r2SCAN run on amorphous oxide of In and Ga in the atomic ratio 2:1, H atom (neighbours Ga at 1.57 Å (which has 3 O), In at 2.03 Å (4 O); nearest O at 2.59 and 2.65 Å) at an O vacancy holding one H (charge -1; as H on metal; the missing O was bonded to 1 In and 2 Ga; nearest metals In at 1.7 Å, Ga at 1.9 Å, Ga at 2.4 Å, In at 3.2 Å and Ga at 3.4 Å) (remark: such values missed their lab check, which had only other elements; a learned potential made the glass; it may ionize in a larger cell; metals trap two of the electrons, and in HSE06 such forms are almost never as stable as charge +1) finished: ²H C_Q = 0.090 MHz, ηQ = 0.09